Computed values

Q: What does r²SCAN give for Mg at the coincidence interface of Mo(110) with bcc Ta(110) (substituting on the most open Mo site, one solute atom per 0.63 nm², matched at 9:8 surface cells, rotated by 19.5°, Ta strained by 1.1% and 1.1%) (remark: not checked against measurements; an idealized interface, with no sites tried inside the Ta; an atom of the conductor has entered the other material)?
A: The dopant or impurity segregation energy, bulk Mo substitutional site as zero (negative if trapped) is 0.46 eV.

Task: estimate the r²SCAN result for zinc at the coincidence-lattice interface between the (110) face of Mo and the (0001) face of Ru (substituting on the most compressed Mo site, one solute atom per 1.05 nm², matched at 15:16 surface cells, rotated by 24.7°, Ru strained by 3% and 0.9%) (remark: not checked against measurements; an idealized interface, with no sites tried inside the Ru).
Answer: dopant or impurity segregation energy, bulk Mo substitutional site as zero (negative if trapped) -0.19 eV

Q: What does r²SCAN give for the bcc Mo Σ11 (113)[1-10] symmetric tilt grain boundary containing Cu (one solute atom per 0.99 nm²) (remark: this method missed its lab check)?
A: The min E_seg vs. substitutional solute in bulk Mo (E_seg < 0: segregation favored) is -1.09 eV.